{"formula": "gas-phase ion-pair formation e⁻ + BCl2(NHtBu) → BCl(NHtBu)⁺ + Cl⁻ + e⁻", "xc": "CCSD(T)//ωB97X-D3(BJ)", "remark": "not checked against measurements", "0 K thermochemical threshold energy [eV]": 7.85}
{"formula": "one Zr adatom at the A step of Pd(111), the step with a square microfacet", "xc": "transition-state theory on PBEsol", "remark": "the same calculation in r2SCAN+rVV10 missed its lab check on barriers; the adatom is metastable, as it's lower once it enters or rearranges the surface", "ledge-diffusion hop rate per path along the step bottom at 25 °C [s⁻¹]": 570, "ledge-diffusion hop rate per path along the step bottom at 100 °C [s⁻¹]": 53000, "ledge-diffusion hop rate per path along the step bottom at 250 °C [s⁻¹]": 9.3e+06, "ledge-diffusion hop rate per path along the step bottom at 400 °C [s⁻¹]": 1.6e+08}
{"formula": "amorphous silicon oxycarbide with 9% C and no H (modelled as Si42C10O64)", "case": "reaction Si-O + CH3OH → Si-OCH3 + H-O of one molecule with one Si-O bond, at one 1.66 Å bond picked as typical, with the attacked Si bonded to 3 O and 1 C, and the leaving O to 2 Si at an angle of 129° to the bond, in the product", "xc": "r2SCAN+rVV10", "remark": "the glass is a bond-switching model", "QTAIM charge of the attacked Si center [e]": 3.16, "atoms-in-molecules (AIM) net charge of the leaving oxygen [e]": -1.48, "Bader effective charge of the O atom originating from the molecule [e]": -1.43, "partial charge (Bader) on the transferred H [e]": 0.66}
{"formula": "the aqueous oxidation of the Si-Si bond of SiH3-SiH3 (a cluster model of silicon) by H2O2", "case": "6 further explicit waters, etchant at 1 mol/L, multistep oxidation", "xc": "PBE0-D3(BJ)/SMD//B3LYP-D4", "remark": "this method missed its lab check", "free energy of the pre-reaction complex with respect to the isolated reactants at 25 °C [kJ/mol]": 30.5, "ΔG_TS1 vs. isolated reactants (Si–O bond making plus 2 H transfers, T = 25 °C) [kJ/mol]": 97.0, "free energy of the adduct intermediate relative to the isolated reactants at 25 °C [kJ/mol]": 86.6, "ΔG‡ of TS2 measured from the separated reactants at 25 °C (Si–O formation with Si–Si and O–O scission and 2 H transfers) [kJ/mol]": 111.9, "relative free energy of the product complex (PC) at 25 °C, with the sum of the isolated reactants set to zero [kJ/mol]": -446.0}
{"formula": "bare Rh(111)", "case": "band of the symmetric Rh-C stretch of CH bonded to two C and Rh (mixed with the skeletal bend at CH bonded to two C and Rh; 2 modes per cell) at the reacting site before the step C5H5* + H* → CpH (earlier: CpH dissociates at a bond to H), 1.0 nm² cell", "xc": "r2SCAN+rVV10", "remark": "such values missed their lab check in r2SCAN+rVV10", "mean harmonic wavenumber weighted by IR intensity [cm^-1]": 357, "harmonic wavenumber with deuterium substituted for hydrogen [cm^-1]": 353}
{"formula": "slab of Si₀.₅Ge₀.₅(100)-(2×1) with one Cl at each end of every surface dimer", "case": "one impact of a neutral 25 eV Kr atom, normal incidence, aimed 0.1 Å from the highest Si atom, on a line passing 0.64 Å from an Cl 1.9 Å above the top and 0.10 Å from an Si at the top, slab at 0 K, depths below the host's highest atom, negative above it", "xc": "r2SCAN molecular dynamics", "remark": "one trajectory, not a mean", "projectile depth after 57.8 fs [Å]": -2.49, "projectile depth after 76.2 fs [Å]": -1.94, "projectile depth after 132.5 fs [Å]": -0.72, "projectile depth after 216.5 fs [Å]": -1.10, "projectile depth after 258.5 fs [Å]": -1.71, "projectile depth after 336.5 fs [Å]": -2.96}
{"formula": "I-substituted cubic ZnS (F-43m) ([I] = 8.0×10²⁰ cm⁻³, 3.12% of S sites)", "case": "periodic dopants in charge state q = 0, undoped lattice parameters from r2SCAN, w/o SOC", "xc": "TASK on r2SCAN geometries", "remark": "not checked against measurements", "Fermi energy measured from the bottom of the conduction band for rigid filling of the undoped host bands with as many electrons [eV]": 0.859, "rigid-band density of states at the Fermi level of the undoped host at the same electron concentration [per eV per cm³]": 4.5e+21}
{"formula": "amorphous In2O3", "case": "O atom (bonded to 4 In; 3.80 Å from the defect) at an O vacancy (charge 0; the missing O was bonded to 3 In; nearest metals In at 1.9 Å, In at 2.0 Å, In at 2.3 Å, In at 2.5 Å and In at 3.4 Å)", "xc": "HSE06 on r2SCAN geometries", "remark": "such values missed their lab check; a learned potential made the glass; it may ionize in a larger cell; includes a lasting rearrangement of the glass; the sign means little, as η is near 1", "nuclear quadrupole coupling constant C_Q of ¹⁷O [MHz]": 2.90}
{"formula": "Ce-doped rutile GeO₂ (P42/mnm) with 6.25% of the Ge sites substituted (2.2×10²¹ cm⁻³)", "case": "neutral dopants repeated periodically, r2SCAN lattice constants of the undoped host, site symmetry mmm (D2h), SOC neglected", "xc": "HSE06 on r2SCAN geometries", "remark": "not checked against measurements; another form is close in energy, and other methods may prefer it", "mean energy of the Ce f level in the conduction band (above the valence band edge) [eV]": 4.86, "bottom of the Ce f level in the conduction band (above the valence band edge) [eV]": 4.57, "top of the Ce f level in the conduction band (above the valence band edge) [eV]": 5.37, "filling of the Ce f level in the conduction band [%]": 0.0, "share on Ce of the Ce f level in the conduction band [%]": 90}
{"formula": "γ-InSe (R3m) with Sn on 3.12% of the In sites (5.3×10²⁰ cm⁻³)", "case": "bulk layered crystal, periodic array of neutral dopants, site beside 3 Se and 1 In (in its layer's upper half, along z), at the undoped r2SCAN+rVV10 lattice, site symmetry m, no spin-orbit coupling", "xc": "LAK on r2SCAN+rVV10 geometries", "remark": "not checked against measurements; another form is close in energy, and other methods may prefer it", "magnetic moment per dopant atom [μB]": 1, "Sn magnetic moment [μB]": 0.10, "magnetization on the sites adjacent to Sn [μB]": 0.37}
{"formula": "cubic BAs", "sg": "F-43m", "case": "Ni on B's site, charge +1", "xc": "DFT-PBEsol", "remark": "rough, as its electronic state depends on the k-points", "nearest-neighbor Ni–As distance (4 As atoms) [Å]": 2.21}
{"formula": "SiO₂ (amorphous, ordinary density, from bond switching)", "case": "reaction Si-O + H2 → Si-H + H-O of one molecule with one Si-O bond, for cleavage of one 1.64 Å bond selected for a low transition-state energy, where the attacked Si has 4 O neighbors and the departing O has 2 Si neighbors, with an Si–O–Si angle of 129°", "xc": "r2SCAN on r2SCAN+rVV10 geometries", "remark": "not checked against measurements; the glass is a bond-switching model", "energy of the pre-reaction complex relative to the gas-phase molecule and the bare glass [eV]": -0.02}